DFT-PBEsol run on Hg4Ni [Im-3m, cubic], under 6 GPa pressure finished: lowest optical phonon frequency at Γ (imaginary shown as negative) = 28.36 1/cm
PET-MAD-S 1.6+D3(BJ) (machine-learned potential) run on zincblende Sn0.5Si0.5, -1.5% isotropic strain within the (111) plane finished: lowest optical phonon frequency at Γ (imaginary shown as negative) = 350.4 1/cm
PET-OMat-S (machine-learned potential) run on AlFe6SbN2 [Fm-3m, cubic] finished: lowest optical phonon frequency at Γ (imaginary shown as negative) = 47.83 1/cm
MACE-MPA-0 (machine-learned potential) run on LaRu2Ge2 [I4/mmm], +1% biaxial strain in the (110) plane finished: lowest optical phonon frequency at Γ (imaginary shown as negative) = 69.60 1/cm